formula & symmetry & system & functional & remark & result \\
\hline
SnInYBr$_6$ & P312 & neutral Sn$_{i}$, 27-atom cell, from the pure elements & DFT-HSE06 & - & defect formation energy 1.72 eV \\
SrBaTe$_2$ & R$\bar{3}$m & neutral V$_{Te}$, 28-atom cell & DFT-HSE06 & doubtful: the moment doesn't fit the electron count, so bands are partly filled on this k-mesh & theoretical widest gap near the Fermi level 1.465 eV; theoretical gap between filled and empty levels 0.000 eV; net spin moment of the cell 0.750 μB; largest spin moment on one atom 0.021 μB \\
NiPdScMg & F$\bar{4}$3m & neutral V$_{Mg}$, 32-atom cell & DFT-PBEsol & - & density of states within about 0.4 eV of the Fermi level 0.615 states/eV per atom \\
AgKF$_5$ & - & (100) slab, about 13 Å thick (on the ordered crystal's own axes), with Br for the outermost F & vdW-DF3-opt1 & - & work function 7.42 eV \\
Bi$_2$CdCa$_2$ & Cmc2$_1$ & Hg$_{Cd}$, 1 in 6 & DFT-r2SCAN & - & theoretical widest gap near the Fermi level 0.289 eV; theoretical gap between filled and empty levels 0.289 eV \\
Fe5Rh & C2/m & (100) surface, 12.9 Å film & MACE-MPA-0 (machine-learned potential) & - & surface energy 2.43 J/m2 \\
(110)-oriented Al$_3$CuNiCo surface & P4mm & 8.1 Å film & PBEsol+DMFT & - & largest lasting moment of a d shell in the paramagnet 0.366 μB; largest instantaneous moment of a d shell 1.372 μB; mass enhancement of the quasiparticles 1.366 \\
Hf$_4$C$_3$Sb & P6$_3$/mmc & B$_{C}$ (site 1 of 2), 1 in 18 & DFT-r2SCAN & doubtful & density of states within about 0.4 eV of the Fermi level 0.317 states/eV per atom \\